DFT results

We ran r2SCAN meta-GGA on monoclinic ScAuBaS₃ (#11) and found that its energy separation between the two highest valence bands is 0.68 eV.
When BaAgIn4 (Cmcm) is calculated with r2SCAN meta-GGA, the mean Ba Bader volume is 27.6 Å^3, the mean Ag Bader volume is 23.5 Å^3 and the mean In Bader volume is 28.1 Å^3.
We ran r2SCAN meta-GGA on orthorhombic Ag₂SbS₃ (#71) and found that its plasma frequency ωp is 3.61 eV, its √⟨v_F²⟩ is 5.02 ×10⁵ m/s, its ρ0λ product is 20.2 ×10⁻¹⁶ Ω m², its minimum plasma frequency is 2.41 eV, its maximum plasma frequency is 4.95 eV and its figure of merit ρλ along the optimal transport axis is 11.6 ×10⁻¹⁶ Ω m².
When C4H7NO6 (P21/c) is calculated with r2SCAN+rVV10, the conduction-band effective mass is 6.40 m0.
When trigonal MoTaHfO₆ (#163) is calculated with r2SCAN+U, the average partial charge on hafnium by Bader partitioning is 2.69 e, the average partial charge on tantalum by Bader partitioning is 2.99 e, the average partial charge on molybdenum by Bader partitioning is 2.08 e and the average partial charge on oxygen by Bader partitioning is -1.29 e.
We ran r2SCAN+rVV10 on triclinic C₁₆H₁₁ClN₂O₄ (#2) and found that its NN H–O separation is 1.04 Å, its NN C–H separation is 1.08 Å, its NN C–O separation is 1.22 Å, its NN O–N separation is 1.23 Å, its NN C–N separation is 1.32 Å and its minimum C–C interatomic distance is 1.37 Å.
We ran r2SCAN meta-GGA on monoclinic AuAg₈Pt₂ (#12) and found that its N(EF) is 0.30 per eV per atom.
We ran r2SCAN meta-GGA on the 57Fe Mössbauer spectrum of LaFeAl9 (P63/mmc) and found that its chemical isomer shift of Fe relative to metallic α-iron is 0.05 mm/s, its quadrupole splitting (QS) at the Fe site is -0.32 mm/s, its electric field gradient Vzz at Fe is -1.92 ×10²¹ V/m² and its ηQ(Fe) is 0.00.